First-principles data

Cu₃La₃Ni₂ [Cmcm, No. 63] by r²SCAN → formation energy -0.2 eV/atom